Computed values

HSE06-D3(BJ)//r2SCAN+rVV10 run on clean Si(100)-p(2×2) surface with buckled dimers, etch step PF3(g) → F (on 1 Si) + PF2 (on 1 Si) (PF3 breaking its P-F bond), in-plane cell area of 1.18 nm² (remark: not checked against measurements; a higher saddle may lie on the way) finished: intrinsic activation barrier (referenced to the adsorbed reactants) = 0.70 eV, transition-state energy minus the sum of the isolated reactant energies = -0.29 eV
rev-vdW-DF2//r2SCAN+rVV10 run on (0001)-oriented α-quartz (SiO2) with 9.7 × 10¹⁴ geminal surface hydroxyls per cm², etch step (*O)2SiCl2 + Cl2(g) → (*O)SiCl3 + *OCl (Cl2 breaking the Si-O back bond), in-plane cell area of 1.44 nm² (remark: r2SCAN+rVV10 missed its lab check on barriers; a lower path may exist) finished: intrinsic activation barrier (referenced to the adsorbed reactants) = 2.43 eV, transition-state energy minus the sum of the isolated reactant energies = 2.17 eV, ΔE‡_rev = 0.16 eV, overall activation barrier ΔE‡ (largest uphill difference between any state and a subsequent one) = 2.43 eV